First-principles data

## Σ5 (210)[001] STGB self-diffusion in fcc Rh
PBEsol results
remark: the same calculation in r2SCAN missed its lab check
E_m of the Rh vacancy along [001]: 1.02 eV
E_m of the Rh vacancy along [1-20]: 1.38 eV
E_m of the Rh self-interstitial along [001]: 0.84 eV
E_m of the Rh self-interstitial along [1-20]: 1.24 eV